DFT results

Q: What does ωB97M-V/SMD//B3LYP-D4 with no outer waters give for aqueous [VO(O2)(OH)(H2O)3] (distorted pentagonal bipyramidal, singlet, ligand bound by 2 O; ligand, in any protonation state: peroxide)?
A: The V–O(ligand) Wiberg bond index is 0.73, the Wiberg bond index (WBI) of the V–oxo bond is 2.06, the WBI of the V–O(hydroxide) bond is 0.65, the lowest Wiberg index between vanadium and an aqua ligand is 0.12 and the maximum V–OH₂ Wiberg bond index is 0.29.